{"formula": "MoB2", "sg": "R-3m", "xc": "PBEsol", "E_f [eV/atom]": -0.44, "measured": "MoB2 (hexagonal, P6/mmm): formation enthalpy = -96.2 kJ/mol (298 K)"}